m-zirconium dioxide, Si<sub>Zr</sub>-O<sub>i</sub> complex, charge -1, spin 1/2, about C1 symmetry, nucleus: Zr with 8 O at 2.07 to 2.40 Å, 2.26 Å from the atom with the most spin / HSE06 (remark: this charge is never the stable one) / quadrupole coupling eQVzz/h of ⁹¹Zr: 19.4 MHz / field-gradient asymmetry η: 0.54 / net spin on the atom (in its Voronoi cell): -0.011 electrons / net s spin on the atom (in its PAW sphere): -0.002 electrons / net p spin on the atom (in its PAW sphere): -0.001 electrons / net d spin on the atom (in its PAW sphere): -0.007 electrons